Calculated properties

Task: estimate the SevenNet-0 (machine-learned potential) result for tetragonal Pd-In-Al compound Pd4In3Al (P4/mmm, No. 123).
Answer: elastic constant C44 31.44 GPa, Poisson's ratio (Hill average) 0.431, longitudinal speed of sound in a polycrystal 4.047 km/s, transverse speed of sound in a polycrystal 1.406 km/s and elastic Debye temperature 184.4 K

Q: What does r²SCAN+D3(BJ) give for La8PtAu2 (C2/m)?
A: The density of states within about 0.4 eV of the Fermi level is 0.957 states/eV per atom.

Q: What does HSE06 give for the (001) surface of MgY2F8 (C2/m) (4.3 Å film)?
A: The calculated band gap is 9.3 eV.

Q: What does PBEsol give for a v_La^0 center in tetragonal La-Pt compound La4Pt (I4/m, No. 87) (25-atom host supercell, Pt-rich regime)?
A: The formation energy is 0.5 eV.

Q: What does r2SCAN give for LaYRuPd (F-43m)?
A: The density of states within about 0.4 eV of the Fermi level is 0.512 states/eV per atom.

Task: estimate the LDA result for the (111) surface of CrRh3 (Pm-3m) (8.6 Å film) (remark: doubtful: it includes the strain energy of another functional's geometry).
Answer: surface energy 2.7 J/m²

Task: estimate the r2SCAN result for a (1 1 0) slab of tetragonal Mg-Ta-Pd compound Mg3TaPd4 (P4/mmm, No. 123) (d_slab = 10.3 Å).
Answer: surface energy 1.5 J/m²

Task: estimate the HSE06 result for a C_i^0 center in cubic Zr-Bi compound ZrBi (P213, No. 198) (32-atom host supercell, Zr-rich regime) (remark: doubtful: it includes the strain energy of another functional's geometry).
Answer: formation energy 1.4 eV

Q: What does v2-sregTM give for tetragonal Ba-In-Bi compound BaIn4Bi2 (P42/mnm, No. 136)?
A: The density of states within about 0.4 eV of the Fermi level is 0.482 states/eV per atom.

Task: estimate the LDA result for a neutral S vacancy (3-fold site) in a sheet of Sb2STe2 (40-atom cell) (remark: doubtful: the cells may differ in a second way, such as a distortion that only some of them made, so their differences needn't come from the stated change).
Answer: electron affinity 4.6 eV

Task: estimate the r²SCAN+SOC result for a (1 0 0) slab of orthorhombic barium indium phosphide (BaInP) (Pnma, No. 62) (d_slab = 15.2 Å) (remark: doubtful: it includes the strain energy of another functional's geometry).
Answer: surface energy 0.8 J/m²

Q: What does LDA give for monoclinic magnesium aluminum gallium telluride (Mg2Al3GaTe8) (C2, No. 5) (remark: doubtful: it includes the strain energy of another functional's geometry)?
A: The formation energy is -0.5 eV per atom.